DFT results

When Al3B5C (No. 38) is calculated with rSCAN (remark: doubtful: it includes the strain energy of another functional's geometry), the ΔEf is 0.12 eV per atom.

When SnSiO4 (Pmma) is calculated with HSE06@PBE, the theoretical band gap Eg is 4.24 eV.

When zinc-blende SiGe (F-43m) is calculated with DFT (PBEsol), the theoretical band gap Eg is 0.46 eV. When Si0.5Ge0.5 (alloy, amorphous) is measured, the optical gap is 1.43 eV (film, hydrogenated a-Si,Ge:H, about 50 at.% Ge, magnetron sputtered, Tauc plot).

We ran DFT (PBEsol) on Sn2CoTaO6 (No. 225) (remark: doubtful) and found that its effective mass of electrons is 0.55 m₀.